Crystal & Space group & System & lab value & Functional & Remark & Calculated band-gap energy [eV] \\
\hline
SrCaF4 & P4/mmm & - & - & HSE06@PBE & - & 9.16 \\
SnO & - & sheet, -1.2% biaxial strain in its plane & - & WC & - & 3.05 \\
RuRe$_{4}$ intermetallic & I4/mmm & at 3 GPa & - & LAK & - & 0.00 \\
potassium silver telluride K$_{5}$AgTe$_{3}$ & P-62m & - & - & r2SCANh & - & 2.09 \\
tin mercury selenide SnHgSe$_{2}$ & Cm & -0.5% biaxial strain in the (001) plane & - & PBE+D3(BJ) & doubtful: the gap is so narrow that the bands may be crossed or inverted & 0.08 \\
lead hafnium titanium oxide Pb$_{2}$HfTiO$_{6}$ & P4/mmm & - & - & LDA & - & 1.62 \\
InGa$_{2}$SbN$_{4}$ & P-42m & - & - & rVV10 & - & 0.00 \\
2H-WSe$_{2}$ & - & - & band gap = 1.2 eV (layer-type) & PBE0@PBE & - & 1.92 \\